DFT results

We ran HSE06 ΔSCF on r2SCAN+rVV10 geometries on an O atom (bonded to C, and to Si of the surface) of intact adsorbed tBuCOOH on dried a-SiO2 with strained, exposed Si atoms and 1.4 free OH groups per nm² (coverage 0.69 per nm²) (remark: its lab check passed, but had no case like this; one small patch, and a learned potential made the glass; the surface is metastable, as it has a lower form; at best metastable, as a reacted form is lower) and found that its O 1s BE (vs. E_vac of the adsorbate-free surface, one-point calibration to experiment) is 539.75 eV and its ΔE_B(O 1s) relative to the substrate line is 1.59 eV.
We ran rev-vdW-DF2 on an adlayer of NH3 on Ru(0001) (1.02 nm² cell) and found that its WF at 3.9 per nm² is 2.96 eV, its mean Bader charge per adsorbate at 3.9 per nm² is 0.05 e, its WF at 4.9 per nm² is 2.73 eV, its mean Bader charge per adsorbate at 4.9 per nm² is 0.02 e, its WF at 5.9 per nm² is 2.57 eV and its mean Bader charge per adsorbate at 5.9 per nm² is -0.01 e.
We ran LDA on r2SCAN geometries on slip by 1/2[1-10] on (110) in ZnS (space group F-43m) (remark: not checked against measurements) and found that its unstable stacking fault energy γ_usf with relaxation only normal to the slip plane is 1206 mJ/m².
We ran scalar-relativistic r2SCAN on an isolated neutral Cr–Zn atom pair (lowest electronic state found) and found that its energy spacing of the two most stable electronic configurations identified at an interatomic distance of 0.25 Å is 0.24 eV, its energy spacing of the two most stable electronic configurations identified at an interatomic distance of 0.3 Å is 0.75 eV, its energy spacing of the two most stable electronic configurations identified at an interatomic distance of 0.45 Å is 0.81 eV, its energy spacing of the two most stable electronic configurations identified at an interatomic distance of 0.5 Å is 0.04 eV, its energy spacing of the two most stable electronic configurations identified at an interatomic distance of 0.6 Å is 0.42 eV and its energy spacing of the two most stable electronic configurations identified at an interatomic distance of 1 Å is 0.19 eV.
When a Zn atom (bonded to 3 O at 1.80 to 2.04 Å) in low-density amorphous structure of InGaZnO4 at 5.24 grams per cubic centimetre (defect-free, quenched sample 6) is calculated with r2SCAN (remark: such values missed their lab check; a learned potential made the glass; the sign means little, as η is near 1), the ⁶⁷Zn C_Q is -49.2 MHz and the asymmetry parameter η of the electric field gradient tensor is 0.90.
When an unsupported 5-cation-layer slab model of the (110) surface of cubic fluorite CeO2 (Fm-3m) (bare) is calculated with HSE06 on r2SCAN+rVV10 geometries (remark: not checked against measurements; the k-mesh can miss a band edge), the ionization energy averaged over both surfaces is 5.57 eV, the EA (average of both surfaces) is 2.58 eV and the calculated bandgap (counting any surface states) is 3.0 eV.
When a 5-atom Mo cluster on hydroxylated monoclinic HfO2(-111), with 2.3 terminal OH and 2.3 bridging OH per nm² (unreacted with the surface) is calculated with r2SCAN+rVV10 (remark: this method missed its lab check; rests on an intact structure that is metastable against reacting with the surface; the flat form isn't level), the energy of the heaped or upright form less the flat-lying form is -1.23 eV.
When Lu-doped wurtzite GaN with Lu on 8.33% of cation sites ((0001) film at +1% biaxial strain, one quasi-random Ga44Lu4N48 cell, single domain) is calculated with r2SCAN+rVV10, the electronic (clamped-ion) part of the piezoelectric coefficient e33 is -0.82 C m⁻², the ionic contribution to the piezoelectric coefficient e33 is 2.03 C m⁻² and the elastic constant C33 without internal-strain relaxation is 417 GPa.
When the gas-phase reaction RuCp2 + SiH(NH2)3 → RuHCp + Si(NH2)3(cyclo[CHCHCHCHCH]) (second reactant: a molecular model of a hydride on nitride; surface modeled: silicon nitride) is calculated with PBE0-D3(BJ)//ωB97X-D3(BJ) (remark: not checked against measurements; the saddle lies below the separated products; another of the model's groups binds in the highest saddle, which may lie too low), the enthalpic barrier at 298 K from infinitely separated reactants along the singlet reaction path is 197.8 kJ mol⁻¹.
We ran r2SCAN-D4/SMD//B3LYP-D4 on neutral aqueous hydrolysis of Ga(OH)2(H2O)–AsH2 (a cluster mimicking GaAs) at the Ga–As bond (6 further explicit waters, in pure water, hydrolysis) (remark: this method missed its lab check; in ωB97M-V/SMD it lies below a neighboring minimum, so is no barrier from that side; includes the metal's uptake of water; the metal may hold too few waters) and found that its Gibbs energy at 25 °C of the second transition state, where the gallium–arsenic bond breaks, referenced to infinitely separated reactants is -5.5 kJ mol⁻¹.
When ZrNiAl (space group P-62m) (r2SCAN structure) is calculated with r2SCAN+SOC + Boltzmann transport with a constant mean free path (remark: the same calculation in r2SCAN missed its lab check; so anisotropic that a polycrystal's value can lie far from the mean), the n_H(295 K) from the magnitude of the mean Hall coefficient is 0.265 ×10²² cm⁻³.
We ran scalar-relativistic r2SCAN on an isolated neutral Co–Se atom pair (lowest electronic state found) and found that its ε_HOMO(R = 1.2 Å) is -4.95 eV, its ε_HOMO(R = 1.3 Å) is -4.88 eV, its ε_HOMO(R = 1.4 Å) is -5.61 eV, its ε_HOMO(R = 1.5 Å) is -5.61 eV, its ε_HOMO(R = 1.6 Å) is -5.59 eV and its ε_HOMO(R = 1.8 Å) is -5.55 eV.
We ran rev-vdW-DF2//r2SCAN+rVV10 on the reaction BuSH → SH* + C4H9* (BuSH = butanethiol) on (0001) surface of cobalt with all fcc hollow sites occupied by hydrogen atoms (0.84 nm² cell) (remark: r2SCAN+rVV10 missed its lab check on barriers) and found that its activation barrier from the adsorbed state is 1.87 eV and its transition-state level, with the zero of energy at the separated reactants is 1.34 eV.
When cleavage through a sheet of Os on Cu sites in the (111) plane of Cu (space group Fm-3m) (4.52 Os per nm² or 1 per 4 primitive cells of the plane, neutral cell, cut between atomic planes 2.06 Å apart) is calculated with r2SCAN (remark: not checked against measurements), the ideal work of separation to form two relaxed surfaces is 3.50 J m-2.
We ran HSE06 ΔSCF on r2SCAN+rVV10 geometries on a C atom (in C6H15O3Ti; bonded to H, O and 2 C; one of 2 alike) of the adsorbed product of the step O-Ti(OiPr)3* + H2O → O-Ti(OH)(OiPr)2* + iPrOH (earlier: Ti(OiPr)4 binds at O-H and loses OiPr as iPrOH) on hydroxylated anatase TiO2(001) surface (4.7 terminal OH/nm²) (coverage 0.78 per nm²) (remark: its lab check passed, but had no case like this; the real surface's full reconstruction is left out; the product may have lower forms) and found that its C 1s BE (vs. E_vac of the adsorbate-free surface, one-point calibration to experiment) is 291.66 eV.
When the gas-phase ion-pair formation e⁻ + HfCl(NMe2)3 → Hf(NMe2)3⁺ + Cl⁻ + e⁻ is calculated with PBE0-D3(BJ)//ωB97X-D3(BJ) (remark: not checked against measurements), the thermochemical onset at 0 K is 7.32 eV.